DFT results

| compound | space group | functional | result |
|---|---|---|---|
| magnesium nickel silicide Mg₂NiSi | P6₃/mmc | DFT (r2SCAN) | states at the Fermi level per eV per atom of its element (Ni 3d) 0.45; states at the Fermi level per eV per atom of its element (Si 3p) 0.51 |
| intermetallic Mg₂Ir₃Ga₂ | R3̄m | DFT (r2SCAN) | states at the Fermi level per eV per atom of its element (Ir 5d) 0.56; states at the Fermi level per eV per atom of its element (Ga 4s) 0.047; states at the Fermi level per eV per atom of its element (Ga 4p) 0.29 |
| calcium copper silicide Ca₂CuSi₂ | C2/m | DFT (r2SCAN) | states at the Fermi level per eV per atom of its element (Ca 3d) 0.23; states at the Fermi level per eV per atom of its element (Cu 3d) 0.12; states at the Fermi level per eV per atom of its element (Si 3p) 0.40 |
| intermetallic SrZnAl₂ | Cmcm | DFT (r2SCAN) | states at the Fermi level per eV per atom of its element (Sr 4d) 0.38; states at the Fermi level per eV per atom of its element (Zn 3d) 0.010; states at the Fermi level per eV per atom of its element (Al 3p) 0.27 |
| chromium selenide Cr₃Se₄ | P3̄m1 | r2SCAN+rVV10 | states at the Fermi level per eV per atom of its element (Cr 3d) 0.43; states at the Fermi level per eV per atom of its element (Se 4p) 0.16 |
| Li2 Mn1 Sb1 Se4 | P2/m | DFT (r2SCAN) | states at the Fermi level per eV per atom of its element (Mn 3d) 0.45; states at the Fermi level per eV per atom of its element (Sb 5s) 0.34; states at the Fermi level per eV per atom of its element (Sb 5p) 0.034; states at the Fermi level per eV per atom of its element (Se 4p) 0.60 |
| intermetallic Ti₃Co₄Cu | R3̄m | DFT (r2SCAN) | states at the Fermi level per eV per atom of its element (Ti 3d) 0.47; states at the Fermi level per eV per atom of its element (Co 3d) 0.24; states at the Fermi level per eV per atom of its element (Cu 3d) 0.14 |
| cesium silver lead bromide Cs₃AgPb₂Br₉ | P3̄m1 | r2SCAN+rVV10 | states at the Fermi level per eV per atom of its element (Ag 4d) 0.70; states at the Fermi level per eV per atom of its element (Pb 6s) 0.38; states at the Fermi level per eV per atom of its element (Pb 6p) 0.092; states at the Fermi level per eV per atom of its element (Br 4p) 0.34 |
| iron iridium aluminum silicide Fe₄Ir₂AlSi | P4̄m2 | DFT (r2SCAN) | states at the Fermi level per eV per atom of its element (Fe 3d) 0.61; states at the Fermi level per eV per atom of its element (Ir 5d) 0.45; states at the Fermi level per eV per atom of its element (Al 3p) 0.15; states at the Fermi level per eV per atom of its element (Si 3p) 0.16 |
| scandium iron germanide ScFeGe | P4/nmm | DFT (r2SCAN) | states at the Fermi level per eV per atom of its element (Sc 3d) 0.82; states at the Fermi level per eV per atom of its element (Fe 3d) 0.56; states at the Fermi level per eV per atom of its element (Ge 4s) 0.004; states at the Fermi level per eV per atom of its element (Ge 4p) 0.11 |
| Mn2 Sb3 Te1 | Pm | DFT (r2SCAN) | states at the Fermi level per eV per atom of its element (Mn 3d) 0.34; states at the Fermi level per eV per atom of its element (Sb 5s) 0.042; states at the Fermi level per eV per atom of its element (Sb 5p) 0.37; states at the Fermi level per eV per atom of its element (Te 5s) 0.018; states at the Fermi level per eV per atom of its element (Te 5p) 0.28 |
| terbium nickel boride TbNi₄B | P6/mmm | DFT (r2SCAN) | states at the Fermi level per eV per atom of its element (Tb 5d) 0.28; states at the Fermi level per eV per atom of its element (Ni 3d) 0.34; states at the Fermi level per eV per atom of its element (B 2p) 0.22 |
| yttrium manganese germanide Y₃Mn₂Ge₇ | Cmmm | DFT (r2SCAN) | states at the Fermi level per eV per atom of its element (Y 4d) 0.44; states at the Fermi level per eV per atom of its element (Mn 3d) 0.73; states at the Fermi level per eV per atom of its element (Ge 4s) 0.052; states at the Fermi level per eV per atom of its element (Ge 4p) 0.25 |
| intermetallic MnIr₃Al₄ | Pmmm | DFT (r2SCAN) | states at the Fermi level per eV per atom of its element (Mn 3d) 0.93; states at the Fermi level per eV per atom of its element (Ir 5d) 0.29; states at the Fermi level per eV per atom of its element (Al 3p) 0.12 |
| C1 Co2 Si2 Sr2 | C2/m | DFT (r2SCAN) | states at the Fermi level per eV per atom of its element (Sr 4d) 0.35; states at the Fermi level per eV per atom of its element (Co 3d) 0.64; states at the Fermi level per eV per atom of its element (Si 3p) 0.37; states at the Fermi level per eV per atom of its element (C 2p) 0.27 |
| gold tin phosphide AuSn₅P₄ | I4/mmm | DFT (r2SCAN) | states at the Fermi level per eV per atom of its element (Au 5d) 0.068; states at the Fermi level per eV per atom of its element (Sn 5s) 0.14; states at the Fermi level per eV per atom of its element (Sn 5p) 0.29; states at the Fermi level per eV per atom of its element (P 3p) 0.33 |
| Ca6Bi2NS | Fm-3m | r2SCAN+rVV10 | states at the Fermi level per eV per atom of its element (Ca 3d) 0.43; states at the Fermi level per eV per atom of its element (Bi 6s) 0.061; states at the Fermi level per eV per atom of its element (Bi 6p) 0.034; states at the Fermi level per eV per atom of its element (N 2p) 0.008; states at the Fermi level per eV per atom of its element (S 3p) 0.007 |
| intermetallic FeCo₂Ga₄ | I4/mmm | DFT (r2SCAN) | states at the Fermi level per eV per atom of its element (Fe 3d) 0.33; states at the Fermi level per eV per atom of its element (Co 3d) 0.59; states at the Fermi level per eV per atom of its element (Ga 4s) 0.010; states at the Fermi level per eV per atom of its element (Ga 4p) 0.10 |
| Ti4AuC2Sb | P-6m2 | DFT (r2SCAN) | states at the Fermi level per eV per atom of its element (Ti 3d) 0.83; states at the Fermi level per eV per atom of its element (Au 5d) 0.11; states at the Fermi level per eV per atom of its element (C 2p) 0.075; states at the Fermi level per eV per atom of its element (Sb 5s) 0.013; states at the Fermi level per eV per atom of its element (Sb 5p) 0.20 |
| Rb2Ce3S6 | C2/m | r2SCAN+rVV10 | states at the Fermi level per eV per atom of its element (Ce 5d) 0.011; states at the Fermi level per eV per atom of its element (Ce 4f) 4.58; states at the Fermi level per eV per atom of its element (S 3p) 0.005 |
| intermetallic Mg₂Pd₅Pt | Pbam | DFT (r2SCAN) | states at the Fermi level per eV per atom of its element (Pd 4d) 0.90; states at the Fermi level per eV per atom of its element (Pt 5d) 1.14 |
| B2 Mo5 P1 | I4/mcm | DFT (r2SCAN) | states at the Fermi level per eV per atom of its element (Mo 4d) 0.87; states at the Fermi level per eV per atom of its element (B 2p) 0.090; states at the Fermi level per eV per atom of its element (P 3p) 0.088 |
| intermetallic Ca₃RuIn₃Sn₂ | P6̄2m | DFT (r2SCAN) | states at the Fermi level per eV per atom of its element (Ca 3d) 0.39; states at the Fermi level per eV per atom of its element (Ru 4d) 1.16; states at the Fermi level per eV per atom of its element (In 5s) 0.070; states at the Fermi level per eV per atom of its element (In 5p) 0.39; states at the Fermi level per eV per atom of its element (Sn 5s) 0.017; states at the Fermi level per eV per atom of its element (Sn 5p) 0.85 |
| HfTiPd | P4/nmm | DFT (r2SCAN) | states at the Fermi level per eV per atom of its element (Hf 5d) 0.57; states at the Fermi level per eV per atom of its element (Ti 3d) 0.69; states at the Fermi level per eV per atom of its element (Pd 4d) 0.21 |
| MnPd6Cu | Fm-3m | DFT (r2SCAN) | states at the Fermi level per eV per atom of its element (Mn 3d) 0.15; states at the Fermi level per eV per atom of its element (Pd 4d) 1.11; states at the Fermi level per eV per atom of its element (Cu 3d) 0.20 |
| Zr3S4 | P-1 | DFT (r2SCAN) | states at the Fermi level per eV per atom of its element (Zr 4d) 0.65; states at the Fermi level per eV per atom of its element (S 3p) 0.063 |
| palladium selenide Pd₂Se | C2/c | DFT (r2SCAN) | states at the Fermi level per eV per atom of its element (Pd 4d) 0.43; states at the Fermi level per eV per atom of its element (Se 4p) 0.57 |
| lanthanum hafnium iridium silicide La₂HfIr₄Si₃ | P4̄m2 | DFT (r2SCAN) | states at the Fermi level per eV per atom of its element (La 5d) 0.46; states at the Fermi level per eV per atom of its element (La 4f) 0.078; states at the Fermi level per eV per atom of its element (Hf 5d) 0.48; states at the Fermi level per eV per atom of its element (Ir 5d) 0.24; states at the Fermi level per eV per atom of its element (Si 3p) 0.28 |
| intermetallic Pd₆AuZn | C2/m | DFT (r2SCAN) | states at the Fermi level per eV per atom of its element (Pd 4d) 1.11; states at the Fermi level per eV per atom of its element (Au 5d) 0.26; states at the Fermi level per eV per atom of its element (Zn 3d) 0.006 |
| intermetallic Ag₂Zn₅Ga₄ | C2/m | DFT (r2SCAN) | states at the Fermi level per eV per atom of its element (Ag 4d) 0.053; states at the Fermi level per eV per atom of its element (Zn 3d) 0.008; states at the Fermi level per eV per atom of its element (Ga 4s) 0.11; states at the Fermi level per eV per atom of its element (Ga 4p) 0.36 |
| intermetallic Ti₂IrCu | Cmcm | DFT (r2SCAN) | states at the Fermi level per eV per atom of its element (Ti 3d) 0.74; states at the Fermi level per eV per atom of its element (Ir 5d) 0.15; states at the Fermi level per eV per atom of its element (Cu 3d) 0.13 |
| praseodymium cobalt germanide Pr₂Co₃Ge₅ | Ibam | DFT (r2SCAN) | states at the Fermi level per eV per atom of its element (Pr 5d) 0.51; states at the Fermi level per eV per atom of its element (Co 3d) 0.84; states at the Fermi level per eV per atom of its element (Ge 4s) 0.027; states at the Fermi level per eV per atom of its element (Ge 4p) 0.25 |